Computed values

At the r2SCAN level, NiGe2 (space group Pnnm) shows a formation enthalpy of -0.07 eV/atom. According to r2SCAN, Li2ZnGeTe4 (space group I-4) has a mass per unit volume of 4.586 g/cm³, a mean NN distance of 2.650 Å, a unit-cell parameter a of 6.389 Å, a lattice constant c of 11.75 Å and an average Li-site bond length (4 nearest neighbors) of 2.771 Å.